Al2BaS4 (space group #125) by HSE06 -> theoretical least direct gap 4.98 eV, theoretical band gap with spin-orbit coupling 4.88 eV; vs observed: Al2BaS4 (cubic, Pa-3): band gap = 4.1 eV
C8H17B10NO (space group #4) by r²SCAN+rVV10 -> theoretical least direct gap 4.20 eV
CoCuLaBaO5 (space group #99) by HSE06 -> theoretical least direct gap 2.74 eV
HgLi4Cl6 (space group #8) by r²SCAN+rVV10 -> theoretical least direct gap 2.97 eV, theoretical band gap with spin-orbit coupling 2.49 eV
InAsO4 (space group Pnma) by HSE06 -> theoretical least direct gap 4.21 eV, theoretical band gap with spin-orbit coupling 4.01 eV
KAg5Cl8 (space group P-1) by HSE06 -> theoretical least direct gap 0.61 eV
MnRbO2 (space group #2) by HSE06 -> theoretical least direct gap 3.80 eV
Sc2LuN3 (space group #164) by HSE06 -> theoretical least direct gap 1.80 eV, theoretical band gap with spin-orbit coupling 0.82 eV
C12H10CuN12 (space group P-1) by r²SCAN+rVV10 -> theoretical least direct gap 1.93 eV
C2H6Br2SSe (space group #14) by HSE06 -> theoretical least direct gap 3.30 eV, theoretical band gap with spin-orbit coupling 3.28 eV
Zn3Ba2F10 (space group #12) by HSE06 -> theoretical least direct gap 7.06 eV, theoretical band gap with spin-orbit coupling 7.00 eV
HfP2Se6 (space group #43) by HSE06 -> theoretical least direct gap 2.65 eV, theoretical band gap with spin-orbit coupling 2.55 eV, theoretical least direct gap with spin-orbit coupling 2.61 eV
Li5AmO6 (space group C2/m) by HSE06 -> theoretical least direct gap 2.07 eV
Ag2ZrP2O8 (space group #147) by r2SCAN -> theoretical least direct gap 3.53 eV
FeNa2H2F8 (space group #12) by HSE06 -> theoretical least direct gap 2.77 eV
PdLaKO3 (space group #12) by GW (G0W0@r²SCAN) -> theoretical least direct gap 2.68 eV, quasiparticle weight at valence top 0.73, quasiparticle weight at conduction bottom 0.75, theoretical band gap with spin-orbit coupling 2.24 eV, theoretical least direct gap with spin-orbit coupling 2.68 eV
ZnAgF3 (space group #148) by HSE06 -> theoretical least direct gap 3.36 eV, theoretical band gap with spin-orbit coupling 3.29 eV
BeCN2 (space group #8) by r²SCAN+rVV10 -> theoretical least direct gap 3.01 eV
NpURb2Se6 (space group #225) by HSE06 -> theoretical least direct gap 0.70 eV
PdCl3 (space group #15) by r2SCAN -> theoretical least direct gap 0.81 eV
SnZn2K4Ge (space group #38) by HSE06 -> theoretical least direct gap 0.99 eV, theoretical band gap with spin-orbit coupling 0.66 eV, theoretical least direct gap with spin-orbit coupling 0.99 eV
SnScCuSe3 (space group #11) by HSE06 -> theoretical least direct gap 1.73 eV, theoretical band gap with spin-orbit coupling 1.51 eV, theoretical least direct gap with spin-orbit coupling 1.71 eV
BiNaRb2Cl6 (space group #14) by HSE06 -> theoretical least direct gap 4.97 eV, theoretical band gap with spin-orbit coupling 3.83 eV, theoretical least direct gap with spin-orbit coupling 3.83 eV
PdCuTlCl6 (space group #5) by HSE06 -> theoretical least direct gap 1.57 eV
AlMn3Li2O8 (space group #12) by HSE06 -> theoretical least direct gap 2.54 eV
Rb2Cu2PaTe4 (space group C2/m) by HSE06 -> theoretical least direct gap 1.11 eV
In3UI2Br6 (space group C2/m) by HSE06 -> theoretical least direct gap 0.57 eV
C6H13Cl2Fe2NO11 (space group Cc) by HSE06 -> theoretical least direct gap 3.71 eV
C18H14ClP (space group #2) by HSE06 -> theoretical least direct gap 4.20 eV, theoretical band gap with spin-orbit coupling 4.17 eV
In2S3 (space group #148) by HSE06 -> theoretical least direct gap 1.56 eV, theoretical band gap with spin-orbit coupling 1.41 eV; vs observed: In2S3 (β, I41/amd): band gap = 2.0 eV; In2S3 (β, tetragonal, spinel type, I41/amd): smallest direct gap = 2.03 eV
Al2Sr3O6 (space group #139) by GW (G0W0@r²SCAN) -> theoretical least direct gap 4.74 eV, quasiparticle weight at valence top 0.79, quasiparticle weight at conduction bottom 0.84, theoretical band gap with spin-orbit coupling 4.54 eV, theoretical least direct gap with spin-orbit coupling 4.74 eV; vs observed: Al2Sr3O6 (Pa-3): band gap = 6.3 eV
As4S5 (space group #11) by HSE06 -> theoretical least direct gap 2.80 eV, theoretical band gap with spin-orbit coupling 2.52 eV